compound & case & functional & remark & result \\
\hline
bare Ge(100), with buckled dimers (p(2×2)) & reaction SiH4 → SiH3* + H*, 1.28 nm² cell, gas at 10 Pa & transition-state theory on optB88-vdW//r²SCAN+rVV10 & r2SCAN+rVV10 missed its lab check on sticking probabilities; a lower path may exist; the product can fall back, so it assumes a further step that takes 1 s & log10 of the net rate per site in s⁻¹ at 150 °C, for this reaction in the absence of competing ones -2.8; log10 of the net rate per site in s⁻¹ at 250 °C, for this reaction in the absence of competing ones -1.9; log10 of the net rate per site in s⁻¹ at 350 °C, for this reaction in the absence of competing ones -1.5; log10 of the net rate per site in s⁻¹ at 450 °C, for this reaction in the absence of competing ones -2.4 \\
SiCl2SiCl3 adsorbed on Si-terminated tetragonal MoSi2(112) precovered with 7.3 N per nm² & 1.24 nm² cell & optB88-vdW//rev-vdW-DF2 & the same calculation in rev-vdW-DF2 missed its lab check on clean surfaces; the surface itself rearranges; the layer has a lower arrangement that the search missed; may include a further rebuilding of the surface & E$_{form}$ (ref. HCl(g), SiH$_{4}$(g), H$_{2}$(g)) -5.39 eV; adsorption energy penalty vs. the clean surface (positive = weaker binding) 0.22 eV \\
splitting of Ti(HCl)(NH)Cl* into Ti(NH)Cl* + HCl* on the mixed nitrogen/titanium-terminated TiN(100) surface & - & rev-vdW-DF2 & freeing the products takes more than this barrier; a reactant or product has no intact minimum & TS Ti···Cl distance (bond cleavage) 3.26 Å; magnitude of the imaginary frequency at the transition state in the rigid-slab approximation 40 1/cm; net adsorbate charge at the transition state from Bader analysis -0.31 e; change in forward activation energy on including zero-point energy 0.00 eV \\
trisilylamine adsorbed on amorphous Al2O3 with 7.2 F per nm² & associative (non-dissociative) adsorption at 0.90 nm⁻² & ωB97M-V//r²SCAN+rVV10 & not checked against measurements; one small patch, and a learned potential made the glass; the surface is metastable, as it has a lower form & ΔE$_{ads}$ (negative means binding) -1.36 eV \\